First-principles data

compound & space group & case & method & result \\
\hline
CdBeS2 (cadmium beryllium sulfide) & I-42d & n-type carriers & HSE06+SOC & Seebeck coefficient at 300 K (doping 1e+18 per cm³) -330 μV/K; Seebeck coefficient at 300 K (doping 1e+19 per cm³) -149 μV/K; Seebeck coefficient at 300 K (doping 1e+20 per cm³) -42 μV/K \\
PtGeS3 & C2/m & electrons & r2SCAN+SOC & Seebeck coefficient at 300 K (doping 1e+18 per cm³) -371 μV/K; Seebeck coefficient at 300 K (doping 1e+19 per cm³) -184 μV/K; Seebeck coefficient at 300 K (doping 1e+20 per cm³) -55 μV/K; Seebeck coefficient at 300 K (doping 1e+21 per cm³) -53 μV/K \\